Within r2SCAN+U and HSE06, NiAsO₄ (space group I4₁md, No. 109) is found to have a max. thickness-shear k² of 5.5 %, a highest e31,f under substrate clamping of 1.46 C m⁻² and a (e31,f²/ε)_max of 13.0 GPa.
Within r2SCAN, Ag₂GaAlS₄ (space group I-4, No. 82) is found to have a max. thickness-shear k² of 5.7 %, a highest e31,f under substrate clamping of 0.36 C m⁻² and a (e31,f²/ε)_max of 1.8 GPa.
Within r2SCAN, Ge-III is found to have a max. thickness-shear k² of 0.1 %, a highest e31,f under substrate clamping of 0.20 C m⁻² and a (e31,f²/ε)_max of 0.17 GPa.
Within r2SCAN, Zr₂TiSnO₈ (space group P2, No. 3) is found to have a max. thickness-shear k² of 10.4 %, a highest e31,f under substrate clamping of 1.29 C m⁻² and a (e31,f²/ε)_max of 7.9 GPa.